crystal; case; functional; remark; d_O-H [angstrom]; d_O-Si [angstrom]; distance from surface O to the bonded Hf atom of the adsorbate [angstrom]
(101) surface of α-cristobalite SiO2 with a single-silanol density of 4.9 nm⁻²; "surface O atom (bonded to H and Si, and to Hf of the adsorbate; level with the adsorbate-free surface's top heavy atom) beside the adsorbed product of the step O-Hf(C5H5)(NMe2)2* → O-Hf(C5H5)(NMeCH2)* + HNMe2 (earlier: HfCp(NMe2)3 binds at O-H and loses NMe2 as HNMe2), adsorbate coverage of 0.61 per nm²"; r²SCAN+rVV10; the product may have lower forms; 0.97; 1.68; 2.35